Simulation summary

crystal  space group  method  result
Ca2YO6P  Cmc21  r2SCAN meta-GGA  D_calc 3.68 g cm⁻³; energy above the convex hull of competing phases 41 meV/atom; cohesive energy (E_coh) 6.16 eV atom⁻¹
SrSc2Se4  Cmcm  HSE06 hybrid DFT  calculated lowest direct bandgap 1.85 eV